[ωB97X-D3(BJ)] gaseous Cr(CO)4(PF3)⁺, doublet, cation of: tetracarbonyl(trifluorophosphine)chromium (remark: a ground state's spin is unsure): highest integrated spin density on one carbonyl ligand (Hirshfeld partitioning) = 0.05, Hirshfeld spin density on the trifluorophosphine ligand = 0.01